{"formula": "Bi1 Ho3 K4 Te8", "sg": "R-3m", "case": "V_Bi×, in the bismuth-rich limit", "xc": "r2SCAN+rVV10", "defect formation energy without geometry optimisation [eV]": 3.93, "change in total magnetization ΔM (4f moments not counted) [μB]": 1}
{"formula": "Al5 Ba5 Sn1", "sg": "P-6m2", "case": "V_Al×, Wyckoff site 2g, x = 0, y = 0, z = 0.33, aluminum-rich environment", "xc": "r²SCAN", "defect formation energy without geometry optimisation [eV]": 1.28}
{"formula": "O7 Si2 Sr1 Ti1", "sg": "Cmcm", "case": "V_Sr×, in the strontium-rich limit", "xc": "r²SCAN", "defect formation energy without geometry optimisation [eV]": 12.29}
{"formula": "Co2 Sc1 Zr6", "sg": "Immm", "case": "V_Zr×, Wyckoff 8n, x = 0.31, y = 0.2, z = 0, zirconium-rich growth", "xc": "r²SCAN", "remark": "ends as Sc on Zr's site beside a vacancy of Sc", "defect formation energy without geometry optimisation [eV]": 3.13, "ΔM_tot [μB]": 0.0}
{"formula": "Bi1 Pt1 Se1", "sg": "P2₁3", "case": "V_Pt×, in the platinum-rich limit", "xc": "r²SCAN", "defect formation energy without geometry optimisation [eV]": 0.72, "ΔM_tot [μB]": 0.0}
{"formula": "Ba2 Ca1 O6 Pd3", "sg": "Fmmm", "case": "V_Pd×, Wyckoff 16n, x = 0.16, y = 0, z = 0.15, palladium-rich growth", "xc": "r²SCAN", "defect formation energy without geometry optimisation [eV]": 3.14}
{"formula": "Ga4 Ti2 Y1", "sg": "I4/mmm", "case": "V_Ti×, in the titanium-rich limit", "xc": "r²SCAN", "defect formation energy without geometry optimisation [eV]": 2.23, "ΔM_tot [μB]": 0.9}
{"formula": "Hf1 O4 Zr1", "sg": "Cmmm", "case": "V_O×, under O-rich conditions, 4j site with fractional coordinates 0, 0.19, 0.5", "xc": "r²SCAN", "defect formation energy without geometry optimisation [eV]": 7.29, "ΔM_tot [μB]": 0.0}
{"formula": "Ga2 O6 Ti7", "sg": "C2/m", "case": "V_O×, Wyckoff position 4i (0.31, 0, 0.54), O-rich limit", "xc": "r²SCAN", "defect formation energy without geometry optimisation [eV]": 5.81, "ΔM_tot [μB]": 0.0}
{"formula": "C7 Nb10", "sg": "C2/m", "case": "V_C×, Wyckoff site 4g, x = 0, y = 0.4, z = 0, carbon-rich environment", "xc": "r²SCAN", "defect formation energy without geometry optimisation [eV]": 1.82, "ΔM_tot [μB]": 0.0}
{"formula": "Eu1 P1 Pd1", "sg": "P6₃/mmc", "case": "V_P×, in the phosphorus-rich limit", "xc": "r²SCAN", "defect formation energy without geometry optimisation [eV]": 3.19, "ΔM_tot [μB]": 0.7}
{"formula": "Cr2 Pd1 Te4", "sg": "Fd-3m", "case": "V_Pd×, in the palladium-rich limit", "xc": "r2SCAN+rVV10", "defect formation energy without geometry optimisation [eV]": 0.60, "ΔM_tot [μB]": -0.1}